First-principles data

Crystal, Space group, Functional, Volume [Å³/atom]
delta-Pd2Al3, P-3m1, r2SCAN+rVV10, 15.8